DFT results

When half-Heusler ScNiSb (F-43m) is calculated with r2SCAN, the B0 is 113 GPa.
When Ba₈Bi₅S (I-4, no. 82) is calculated with r²SCAN+rVV10, the B0 is 27 GPa.
We ran r2SCAN on Li₂Rh₂C (P4/mmm, no. 123) and found that its B0 is 124 GPa.
When rock salt HoSb is calculated with r2SCAN, the B0 is 66 GPa.
When La3Al4Si6 (P-3m1) is calculated with r2SCAN, the B0 is 78 GPa.
We ran r2SCAN on Cu2SnSeS2 (Cmc21) and found that its B0 is 69 GPa.
When Ni(NO3)2·2H2O (P21/c) is calculated with r²SCAN+U+rVV10, the B0 is 33 GPa.
We ran r²SCAN+rVV10 on RhCd₈Sn₇Sb₈As₈ (P1, no. 1) and found that its B0 is 51 GPa.